Simulation summary

When Y36Ir12CO11 (P2/m, no. 10) (NM calculation) is calculated with r²SCAN, the mean atomic volume is 20.4 Å3/atom.

When AuP2 (P21/c, no. 14) is calculated with r²SCAN, the mean atomic volume is 19.1 Å3/atom.